According to DFT (r2SCAN), ordered In<sub>0.25</sub>Sc<sub>0.5</sub>Al<sub>0.25</sub>N (P-4m2) has a density of 4.367 g/cm³, a mean distance to the nearest neighbour of 2.046 Å, a lattice constant a of 3.403 Å, a lattice constant c of 9.446 Å and a mean distance from the Sc site to its 4 nearest neighbours of 2.094 Å.

At the DFT (PBEsol) level, FeCo (Cmmm) shows a density of 8.746 g/cm³, a mean distance to the nearest neighbour of 2.409 Å, a lattice constant a of 2.777 Å, a lattice constant b of 3.985 Å, a lattice constant c of 3.938 Å and a shortest distance from Co to another atom of 2.409 Å. As measured, FeCo (wairauite, Pm-3m) has a density of 8.2 g/cm³.

At the DFT (PBE) level, rutile-type WO<sub>2</sub> shows a density of 10.63 g/cm³, a mean distance to the nearest neighbour of 1.983 Å, a lattice constant a of 4.995 Å, a lattice constant c of 2.702 Å and a mean distance from the W site to its 6 nearest neighbours of 2.031 Å. Experiment gives WO2 (P21/c) a density of 10.8 g/cm³.

At the DFT (PBE) level, InY<sub>2</sub>ScO<sub>6</sub> (R3) shows a density of 5.303 g/cm³, a mean distance to the nearest neighbour of 2.144 Å, a lattice constant a of 5.640 Å, a lattice constant c of 14.79 Å and a mean distance from the Y site to its 6 nearest neighbours of 2.300 Å.

At the DFT (r2SCAN) level, InPd (P-6m2) shows a density of 10.04 g/cm³, a mean distance to the nearest neighbour of 2.786 Å, a lattice constant a of 3.174 Å, a lattice constant c of 4.197 Å and a mean distance from the Pd site to its 12 nearest neighbours of 2.980 Å.

According to PBE+D3(BJ), ordered ReS0.5Se1.5 (P-3m1) has a density of 9.667 g/cm³, a mean distance to the nearest neighbour of 2.482 Å, a lattice constant a of 3.166 Å, a lattice constant c of 25.38 Å and a mean distance from the Re site to its 6 nearest neighbours of 2.501 Å.

At the DFT (PBE) level, ZrNbSr<sub>2</sub>O<sub>6</sub> (P4/mmm) shows a density of 5.409 g/cm³, a mean distance to the nearest neighbour of 2.215 Å, a lattice constant a of 4.117 Å, a lattice constant c of 8.249 Å and a mean distance from the Sr site to its 12 nearest neighbours of 2.913 Å.

According to DFT (PBE), huntite-type Ga<sub>3</sub>GdB<sub>4</sub>O<sub>12</sub> has a density of 4.984 g/cm³, a mean distance to the nearest neighbour of 1.520 Å, a lattice constant a of 9.572 Å, a lattice constant c of 7.579 Å and a mean distance from the Gd site to its 6 nearest neighbours of 2.373 Å.

According to DFT (PBEsol), Fe<sub>4</sub>N (Pm-3m) (+1% [001] uniaxial strain) has a density of 7.744 g/cm³ and a mean transverse strain of -0.239 %. Experiment gives unstrained Fe4N (roaldite, γ', Pm-3m) a density of 7.21 g/cm³.

At the DFT (PBE) level, GePbCSn (Pmm2) shows a density of 6.980 g/cm³, a mean distance to the nearest neighbour of 2.388 Å, a lattice constant a of 3.638 Å, a lattice constant b of 4.294 Å, a lattice constant c of 6.253 Å and a mean distance from the Pb site to its 2 nearest neighbours of 2.445 Å.

At the rev-vdW-DF2 level, SnPbO2 (Cmc21) shows a density of 8.150 g/cm³, a mean distance to the nearest neighbour of 2.174 Å, a lattice constant a of 4.794 Å, a lattice constant b of 5.142 Å, a lattice constant c of 11.84 Å and a mean distance from the Pb site to its 2 nearest neighbours of 2.340 Å.

At the DFT (PBEsol) level, ordered Ba<sub>0.5</sub>Sr<sub>0.5</sub>ZrO<sub>3</sub> (P4/mmm) shows a density of 5.841 g/cm³ and a lattice constant a of 4.152 Å.